Task: estimate the hybrid DFT (HSE06) result for orthorhombic PdPtS2 (space group No. 47).
Answer: calculated E_g (direct) 1.27 eV and D_calc 8.10 g/cm3

Task: estimate the DFT (r2SCAN) result for trigonal KFe4O7 (space group No. 149).
Answer: volume per atom 12.8 Å³/atom

Q: What does r2SCAN+rVV10 give for monoclinic TlSnF3 (space group No. 7)?
A: The incompressibility is 22 GPa.

Task: estimate the DFT (r2SCAN) result for tetragonal GdBi2O4I (space group No. 123).
Answer: calculated band gap 1.72 eV